Calculations on F on O's site next to Nb on Hf's site in monoclinic HfO2 (P21/c) (charge +1, spin 1/2, on the O site with 3 Hf at a mean 2.08 Å, about C1 symmetry, nucleus: Hf with 7 O at 2.04 to 2.25 Å, 3.37 Å from the atom with the most spin) with PBEsol on HSE06 geometries (remark: hardly checked against measurements for such a metal; the isotropic part lacks core polarization) yield an A_iso(¹⁷⁷Hf) of 23.1 MHz and an axial part (A∥ − A_iso)/2 of the ¹⁷⁷Hf hyperfine tensor of 0.60 MHz.
With r2SCAN ΔSCF on r2SCAN+rVV10 geometries, we obtain for a surface O atom (bonded to H and Si, and to Zr of the adsorbate; 0.1 Å above the adsorbate-free surface's top heavy atom) beside intact adsorbed Zr(OEt)4 on (101)-oriented α-cristobalite SiO₂ with a single-silanol surface concentration of 4.9 × 10¹⁴ cm⁻² (surface concentration Γ = 0.61 nm⁻²) (remark: its lab check passed, but had no case like this) an O 1s binding energy (referenced to the vacuum level of the adsorbate-free surface, calibrated to one measured line) of 538.67 eV, an O 1s relative binding energy (substrate line set to zero) of 0.70 eV, an O 1s BE shift from the substrate line (initial-state part only) of 0.63 eV and an O 1s XPS shift due to final-state effects, measured from the substrate's own peak of 0.07 eV.